rhombohedral MgPtF$_{6}$ in R$\bar{3}$, at 300 K by r²SCAN -> lattice thermal conductivity κ$_{L}$ 10 W/mK, lattice thermal conductivity without isotope scattering 10 W/mK, lattice thermal conductivity of a polycrystal with 100 nm grains 7.1 W/mK, phonon thermal diffusivity D$_{ph}$ 3.8 mm²/s, C$_{V}$ 2.71 MJ/(m³ K), anharmonic phonon linewidth as a percentage of phonon frequency (weighted by heat capacity) 2.0
rhombohedral BiFe(BO$_{3}$)$_{2}$ in R$\bar{3}$, at 300 K by r²SCAN+U -> lattice thermal conductivity κ$_{L}$ 4.9 W/mK, lattice thermal conductivity without isotope scattering 4.9 W/mK, lattice thermal conductivity of a polycrystal with 100 nm grains 3.5 W/mK, phonon thermal diffusivity D$_{ph}$ 1.9 mm²/s, C$_{V}$ 2.51 MJ/(m³ K), anharmonic phonon linewidth as a percentage of phonon frequency (weighted by heat capacity) 2.4
hexagonal AlSe in P6$_{3}$mc, at 600 K by r²SCAN+rVV10 -> lattice thermal conductivity κ$_{L}$ 11 W/mK, lattice thermal conductivity without isotope scattering 12 W/mK, lattice thermal conductivity of a polycrystal with 100 nm grains 6.8 W/mK, phonon thermal diffusivity D$_{ph}$ 6.7 mm²/s, C$_{V}$ 1.61 MJ/(m³ K), anharmonic phonon linewidth as a percentage of phonon frequency (weighted by heat capacity) 1.5
trigonal ordered MoSe$_{0.5}$S$_{1.5}$ in P3m1, at 300 K by r²SCAN+rVV10 -> κ$_{L}$ along a 82 W/mK, κ$_{L}$ along b 82 W/mK, c-axis phonon thermal conductivity k$_{ph}$ 1.8 W/mK
tetragonal Ga$_{2}$SiSe in I$\bar{4}$2d, at 300 K by r²SCAN -> κ$_{L}$ along a 12 W/mK, κ$_{L}$ along b 12 W/mK, c-axis phonon thermal conductivity k$_{ph}$ 11 W/mK
orthorhombic Zr$_{2}$Te in Pnma, at 300 K by r²SCAN (remark: metallic, and in good metals electrons carry most of the heat; the lattice part leaves out scattering by electrons, so may be too high) -> lattice thermal conductivity κ$_{L}$ 4.2 W/mK, lattice thermal conductivity without isotope scattering 4.3 W/mK, lattice thermal conductivity of a polycrystal with 100 nm grains 2.8 W/mK, phonon thermal diffusivity D$_{ph}$ 2.4 mm²/s, C$_{V}$ 1.72 MJ/(m³ K), anharmonic phonon linewidth as a percentage of phonon frequency (weighted by heat capacity) 0.56
triclinic BaV$_{2}$O$_{2}$F$_{8}$ in P$\bar{1}$, at 300 K by r²SCAN+rVV10 -> κ$_{L}$ along a 1.5 W/mK, κ$_{L}$ along b 1.8 W/mK, c-axis phonon thermal conductivity k$_{ph}$ 1.5 W/mK
monoclinic ordered Mg$_{0.5}$Hg$_{0.5}$S in Cm, at 300 K by r²SCAN -> lattice thermal conductivity κ$_{L}$ 1.8 W/mK, lattice thermal conductivity without isotope scattering 1.9 W/mK, lattice thermal conductivity of a polycrystal with 100 nm grains 1.5 W/mK, phonon thermal diffusivity D$_{ph}$ 1.2 mm²/s, C$_{V}$ 1.55 MJ/(m³ K), anharmonic phonon linewidth as a percentage of phonon frequency (weighted by heat capacity) 3.7
cubic ordered In$_{0.75}$Al$_{1.25}$O$_{3}$ in Ia$\bar{3}$d, at 600 K by r²SCAN -> lattice thermal conductivity κ$_{L}$ 2.5 W/mK, lattice thermal conductivity without isotope scattering 2.6 W/mK, lattice thermal conductivity of a polycrystal with 100 nm grains 2.4 W/mK, phonon thermal diffusivity D$_{ph}$ 0.70 mm²/s, C$_{V}$ 3.60 MJ/(m³ K), anharmonic phonon linewidth as a percentage of phonon frequency (weighted by heat capacity) 6.6
triclinic InSe$_{3}$ in P1, at 600 K by r²SCAN+rVV10 -> lattice thermal conductivity κ$_{L}$ 0.72 W/mK, lattice thermal conductivity without isotope scattering 0.73 W/mK, lattice thermal conductivity of a polycrystal with 100 nm grains 0.62 W/mK, phonon thermal diffusivity D$_{ph}$ 0.51 mm²/s, C$_{V}$ 1.43 MJ/(m³ K), anharmonic phonon linewidth as a percentage of phonon frequency (weighted by heat capacity) 4.6
trigonal NaCaLaH$_{6}$ in P3, at 300 K by r²SCAN -> κ$_{L}$ along a 1.1 W/mK, κ$_{L}$ along b 1.1 W/mK, c-axis phonon thermal conductivity k$_{ph}$ 4.0 W/mK
monoclinic ordered AgAlSe$_{0.5}$S$_{1.5}$ in C2, at 300 K by r²SCAN -> κ$_{L}$ along a 0.90 W/mK, κ$_{L}$ along b 0.82 W/mK, c-axis phonon thermal conductivity k$_{ph}$ 0.93 W/mK
Ca2NbMoO6 in P21/c, at 600 K by r²SCAN+U -> κ$_{L}$ along a 3.2 W/mK, κ$_{L}$ along b 3.1 W/mK, c-axis phonon thermal conductivity k$_{ph}$ 3.2 W/mK
rhombohedral In$_{7}$S$_{10}$ in R32, at 600 K by r²SCAN+rVV10 -> lattice thermal conductivity κ$_{L}$ 0.63 W/mK, lattice thermal conductivity without isotope scattering 0.63 W/mK, lattice thermal conductivity of a polycrystal with 100 nm grains 0.51 W/mK, phonon thermal diffusivity D$_{ph}$ 0.41 mm²/s, C$_{V}$ 1.54 MJ/(m³ K), anharmonic phonon linewidth as a percentage of phonon frequency (weighted by heat capacity) 6.6
monoclinic TaSe$_{3}$ in P2$_{1}$/m, at 600 K by r²SCAN+rVV10 (remark: metallic, and in good metals electrons carry most of the heat; the lattice part leaves out scattering by electrons, so may be too high) -> lattice thermal conductivity κ$_{L}$ 3.2 W/mK, lattice thermal conductivity without isotope scattering 3.2 W/mK, lattice thermal conductivity of a polycrystal with 100 nm grains 2.2 W/mK, phonon thermal diffusivity D$_{ph}$ 1.7 mm²/s, C$_{V}$ 1.87 MJ/(m³ K), anharmonic phonon linewidth as a percentage of phonon frequency (weighted by heat capacity) 1.9
rhombohedral ordered In$_{0.5}$Al$_{0.5}$F$_{3}$ in R$\bar{3}$, at 600 K by r²SCAN -> lattice thermal conductivity κ$_{L}$ 3.1 W/mK, lattice thermal conductivity without isotope scattering 3.1 W/mK, lattice thermal conductivity of a polycrystal with 100 nm grains 2.5 W/mK, phonon thermal diffusivity D$_{ph}$ 1.0 mm²/s, C$_{V}$ 3.11 MJ/(m³ K), anharmonic phonon linewidth as a percentage of phonon frequency (weighted by heat capacity) 5.6
tetragonal ordered Mg$_{0.5}$Cd$_{0.25}$Zn$_{0.25}$O in I$\bar{4}$2m, at 600 K by r²SCAN -> lattice thermal conductivity κ$_{L}$ 9.8 W/mK, lattice thermal conductivity without isotope scattering 10 W/mK, lattice thermal conductivity of a polycrystal with 100 nm grains 6.8 W/mK, phonon thermal diffusivity D$_{ph}$ 3.3 mm²/s, C$_{V}$ 3.02 MJ/(m³ K), anharmonic phonon linewidth as a percentage of phonon frequency (weighted by heat capacity) 2.2
orthorhombic SiS in Cmc2$_{1}$, at 300 K by r²SCAN+rVV10 -> κ$_{L}$ along a 20 W/mK, κ$_{L}$ along b 1.1 W/mK, c-axis phonon thermal conductivity k$_{ph}$ 17 W/mK
orthorhombic TmFeO$_{3}$, at 600 K by r²SCAN+U -> κ$_{L}$ along a 2.7 W/mK, κ$_{L}$ along b 2.5 W/mK, c-axis phonon thermal conductivity k$_{ph}$ 2.6 W/mK
tetragonal Zr$_{2}$ON$_{2}$ in I4/mmm, at 300 K by r²SCAN -> lattice thermal conductivity κ$_{L}$ 23 W/mK, lattice thermal conductivity without isotope scattering 23 W/mK, lattice thermal conductivity of a polycrystal with 100 nm grains 11 W/mK, phonon thermal diffusivity D$_{ph}$ 13 mm²/s, C$_{V}$ 1.74 MJ/(m³ K), anharmonic phonon linewidth as a percentage of phonon frequency (weighted by heat capacity) 1.9
tetragonal Gd$_{2}$O$_{2}$Te in I4/mmm, at 300 K by r²SCAN -> lattice thermal conductivity κ$_{L}$ 5.1 W/mK, lattice thermal conductivity without isotope scattering 5.1 W/mK, lattice thermal conductivity of a polycrystal with 100 nm grains 4.1 W/mK, phonon thermal diffusivity D$_{ph}$ 2.8 mm²/s, C$_{V}$ 1.82 MJ/(m³ K), anharmonic phonon linewidth as a percentage of phonon frequency (weighted by heat capacity) 2.1
orthorhombic Lu$_{2}$ZrO$_{5}$ in Cmcm, at 600 K by r²SCAN -> lattice thermal conductivity κ$_{L}$ 5.6 W/mK, lattice thermal conductivity without isotope scattering 5.6 W/mK, lattice thermal conductivity of a polycrystal with 100 nm grains 3.8 W/mK, phonon thermal diffusivity D$_{ph}$ 2.2 mm²/s, C$_{V}$ 2.59 MJ/(m³ K), anharmonic phonon linewidth as a percentage of phonon frequency (weighted by heat capacity) 4.0
beta-NaAlO$_{2}$, at 600 K by r²SCAN -> κ$_{L}$ along a 4.0 W/mK, κ$_{L}$ along b 5.3 W/mK, c-axis phonon thermal conductivity k$_{ph}$ 4.4 W/mK
tetragonal FeCr$_{2}$O$_{4}$, at 300 K by r²SCAN+U -> κ$_{L}$ along a 19 W/mK, κ$_{L}$ along b 19 W/mK, c-axis phonon thermal conductivity k$_{ph}$ 19 W/mK; vs expt.: FeCr2O4 (chromite, Fd-3m): thermal conductivity = 2.52 W/(m K) (polycrystal, 298 K), thermal conductivity = 2.4 W/(m K) (298 K, average of literature measurements, mostly 20-35 C)